Formula & Space group & Case & Functional & Remark & Result \\
\hline
La-Co-Sn compound La$_2$CoSn & R3m, No. 160 & - & hybrid DFT (HSE06) & - & density of electronic states g(E) within roughly 0.2 eV on either side of the Fermi level 0.849 states/eV per atom; ⟨v$_F$⟩ 2.269 10⁵ m/s \\
Mg-La compound Mg$_3$La & Pm$\bar{3}$m, No. 221 & - & DFT (r2SCAN) & - & density of electronic states g(E) within roughly 0.2 eV on either side of the Fermi level 1.109 states/eV per atom; ⟨v$_F$⟩ 3.512 10⁵ m/s \\
Cd-Ti-Mo compound CdTi$_2$Mo & P4/mmm, No. 123 & fixed MgTi$_2$Mo cell & hybrid DFT (HSE06) & - & density of electronic states g(E) within roughly 0.2 eV on either side of the Fermi level 0.651 states/eV per atom; ⟨v$_F$⟩ 3.341 10⁵ m/s \\
ZnCd2 & Fm-3m & on the lattice of ZnSn2 & DFT (r2SCAN) & doubtful & density of electronic states g(E) within roughly 0.2 eV on either side of the Fermi level 0.380 states/eV per atom; ⟨v$_F$⟩ 12.14 10⁵ m/s \\
Sr-Ca-Zn compound SrCaZn & P4/nmm, No. 129 & - & hybrid DFT (HSE06) & - & density of electronic states g(E) within roughly 0.2 eV on either side of the Fermi level 0.849 states/eV per atom; Hill-averaged shear modulus G$_H$ 8.82 GPa; Hill-averaged Young's modulus 23.16 GPa; stiffness matrix element C11 26.57 GPa; stiffness matrix element C12 18.91 GPa; stiffness matrix element C13 14.94 GPa \\
Ti-Cu-Al compound TiCuAl$_5$ & P4/mmm, No. 123 & - & DFT (LDA) & - & density of electronic states g(E) within roughly 0.2 eV on either side of the Fermi level 0.593 states/eV per atom \\
Ir2PtNi & I-4m2 & +1.5% biaxial strain in the (001) plane, other dimensions held & DFT (r2SCAN) & - & density of electronic states g(E) within roughly 0.2 eV on either side of the Fermi level 1.188 states/eV per atom; ⟨v$_F$⟩ 3.359 10⁵ m/s; total energy per atom referenced to zero strain 13.13 meV per atom; direction-averaged in-plane stress σ$_{ip}$ (positive for tension) 9.742 GPa \\
BaMnGa$_2$Ge (barium manganese gallium germanide) & P4/mmm, No. 123 & (100) biaxial strain, ε$_∥$ = +2.4%, ε$_⊥$ = 0 & revTPSS & - & density of electronic states g(E) within roughly 0.2 eV on either side of the Fermi level 0.454 states/eV per atom \\
Ge$_2$Ni$_6$Si & P$\bar{6}$2m, No. 189 & biaxial ε$_∥$ = +2%, (0001) plane & hybrid DFT (HSE06) & - & density of electronic states g(E) within roughly 0.2 eV on either side of the Fermi level 0.207 states/eV per atom \\
Ca5Pd & P-62m & - & DFT (r2SCAN) & - & density of electronic states g(E) within roughly 0.2 eV on either side of the Fermi level 0.779 states/eV per atom \\
hexagonal molybdenum phosphide & - & (11$\bar{2}$0) biaxial strain, ε$_∥$ = +2%, ε$_⊥$ = 0 & HISS & - & density of electronic states g(E) within roughly 0.2 eV on either side of the Fermi level 0.281 states/eV per atom; ⟨v$_F$⟩ 8.037 10⁵ m/s; total energy per atom referenced to zero strain 22.81 meV per atom; direction-averaged in-plane stress σ$_{ip}$ (positive for tension) 12.53 GPa \\
Ti-Al compound TiAl$_7$ & Fm$\bar{3}$m, No. 225 & - & DFT (LDA) & - & density of electronic states g(E) within roughly 0.2 eV on either side of the Fermi level 0.648 states/eV per atom \\
CHf$_3$N$_3$Zr & Pm$\bar{3}$m, No. 221 & - & OFR2 & - & density of electronic states g(E) within roughly 0.2 eV on either side of the Fermi level 0.275 states/eV per atom \\
Fe2P-type GePd$_2$ & - & shear strain of +1.8% between the [0001] and [11$\bar{2}$0] directions & r²SCAN+D3(BJ)-ATM & - & density of electronic states g(E) within roughly 0.2 eV on either side of the Fermi level 0.234 states/eV per atom; total energy per atom referenced to zero strain 1.299 meV per atom; tangential stress 1.545 GPa \\
Pt-Au-In compound Pt$_2$AuIn & P4/mmm, No. 123 & - & DFT (r2SCAN) & - & density of electronic states g(E) within roughly 0.2 eV on either side of the Fermi level 0.175 states/eV per atom; ⟨v$_F$⟩ 5.494 10⁵ m/s; Hill-averaged shear modulus G$_H$ 62.63 GPa; Hill-averaged Young's modulus 169.4 GPa; stiffness matrix element C11 254.7 GPa; stiffness matrix element C12 146.9 GPa \\
Co-Ag compound CoAg$_5$ & Cmmm, No. 65 & fixed PtAg$_5$ cell & HSEsol & - & density of electronic states g(E) within roughly 0.2 eV on either side of the Fermi level 0.238 states/eV per atom; DOS spin polarization near E$_F$ -3.69 %; largest local spin magnetic moment μ$_{spin}$ 2.071 μB \\
WPt2Cu & P4/mmm & +0.75% biaxial strain in the (100) plane & TM & - & density of electronic states g(E) within roughly 0.2 eV on either side of the Fermi level 0.467 states/eV per atom; ⟨v$_F$⟩ 5.519 10⁵ m/s; total energy per atom referenced to zero strain 1.678 meV per atom; direction-averaged in-plane stress σ$_{ip}$ (positive for tension) 3.399 GPa \\
Mg-Sr-Au-Zn compound MgSrAu$_2$Zn$_2$ & P$\bar{3}$m1, No. 164 & - & DFT (r2SCAN) & - & density of electronic states g(E) within roughly 0.2 eV on either side of the Fermi level 0.397 states/eV per atom; intraband plasma frequency ω$_p$ (isotropic average) 6.017 eV; ω$_p$ (basal plane) 6.848 eV; bare c-axis plasma frequency ω$_p$,c 3.850 eV; directionally averaged resistivity–mean free path product 12.72 10⁻¹⁶ Ω m²; basal-plane ρλ 10.10 10⁻¹⁶ Ω m² \\
Rh-Pd-Ga compound Rh$_2$PdGa & I4/mmm, No. 139 & - & r²SCAN+D3(BJ) & - & density of electronic states g(E) within roughly 0.2 eV on either side of the Fermi level 1.209 states/eV per atom; ⟨v$_F$⟩ 2.391 10⁵ m/s; intraband plasma frequency ω$_p$ (isotropic average) 4.211 eV; ω$_p$ (basal plane) 4.271 eV; bare c-axis plasma frequency ω$_p$,c 4.090 eV; directionally averaged resistivity–mean free path product 8.774 10⁻¹⁶ Ω m² \\
W-Ag compound WAg & P4/nmm, No. 129 & - & DFT (PBEsol) & - & density of electronic states g(E) within roughly 0.2 eV on either side of the Fermi level 0.393 states/eV per atom \\
Y-Ru-Co compound Y$_2$RuCo$_3$ & R$\bar{3}$m, No. 166 & - & DFT (r2SCAN) & - & density of electronic states g(E) within roughly 0.2 eV on either side of the Fermi level 0.614 states/eV per atom; DOS spin polarization near E$_F$ -38.14 %; largest local spin magnetic moment μ$_{spin}$ 1.660 μB \\
SrLaAg$_2$As$_2$ (strontium lanthanum silver arsenide) & P$\bar{3}$m1, No. 164 & - & optPBE-vdW & - & density of electronic states g(E) within roughly 0.2 eV on either side of the Fermi level 0.425 states/eV per atom \\
Ag-Al compound Ag$_3$Al & Pmm2, No. 25 & - & hybrid DFT (HSE06) & doubtful: the k-mesh, or the interpolation on it, may be too coarse & density of electronic states g(E) within roughly 0.2 eV on either side of the Fermi level 0.234 states/eV per atom \\
TiRh2In & Fm-3m & - & DFT (r2SCAN) & - & density of electronic states g(E) within roughly 0.2 eV on either side of the Fermi level 0.858 states/eV per atom; ⟨v$_F$⟩ 2.706 10⁵ m/s \\